DFT results

At the DFT-r2SCAN level, Gd4CuCr6O24 [P1] shows a crystallographic density D_x of 5.27 g/cc and an energy of cohesion of 5.48 eV atom⁻¹.